DFT results

| Formula | Space group | Method | Result |
|---|---|---|---|
| CCaRh<sub>3</sub> | No. 221 | LDA | μ<sub>s</sub> (repulsion due to spin fluctuations) 0.28 |
| HgS<sub>3</sub>Sn | No. 20 | HSE06 with spin-orbit coupling where it matters, averaged at 300 K, over all directions | average hole effective mass (HSE06) 1.24 m₀ |
| AlGaSnTe | No. 9 | r2SCAN+rVV10 | κ<sub>L</sub> along the highest-κ direction at 300 K (r2SCAN, BTE) 9.47 W/m-K |
| BaHgS2 | Pmc21 | DD-r2SCANH with spin-orbit coupling | computed bandgap energy 2.3 eV |
| LaMgO<sub>6</sub>RuSr | No. 7 | r2SCAN | E<sub>form</sub> -2.7 eV per atom |
| RhRu<sub>3</sub>(20-21) surface | No. 194 | r2SCAN | workfunction 5.0 eV |
| Mg<sub>2</sub>O<sub>3</sub>V | No. 164 | Boltzmann equation in r2SCAN | proportion of κ<sub>L</sub> due to wave-like phonon tunnelling at 300 K (Boltzmann equation, r2SCAN) 0.83 %; mean relative spectral width of the phonon modes at 300 K from Boltzmann transport theory at the r²SCAN level 0.57 % |
| C14 Ni<sub>3</sub>SiTa<sub>2</sub> | - | r2SCAN | net magnetization 0.5 μB/atom |
| SSb<sub>5</sub>Sc<sub>6</sub> | No. 12 | r2SCAN | G 45 GPa; Young's modulus 112 GPa |
| GeLi<sub>2</sub>O<sub>4</sub>Rb<sub>2</sub> | No. 2 | r2SCAN+rVV10 | G 26 GPa; Young's modulus 66 GPa |
| In<sub>2</sub>Mg<sub>3</sub>S<sub>6</sub> | No. 146 | r2SCAN+rVV10 | crystal density 3.07 g/cm3; decomposition energy (negative if stable) 78 meV per atom; atomization energy per atom 3.87 eV per atom |
| Y2In2Te | R-3m | r2SCAN | hyperbolic window width ΔE 0.00 eV; CIELAB chroma C*<sub>ab</sub> 13; lightness index L* 76; colour coordinate a* 0.00; b* value 13; lowest plasma energy ħω_p over all polarisations 3.94 eV |